First-principles data

compound & case & method & remark & ε(+1/0) − E$_{VBM}$(β-Ga$_2$O$_3$) [eV] \\
\hline
interstitial H near the interface of amorphous Al2O3 on β-Ga2O3(-201) & 1.1 Å inside a-Al$_2$O$_3$ from interface 2, coordinated by 1 O (q = +1) or 1 Ga (q = -1) & TASK & one site in one model; one charge is only metastable; the H stays a proton, with its electrons on the stack's own atoms; the same calculation in HSE06 missed its lab check & 4.99 \\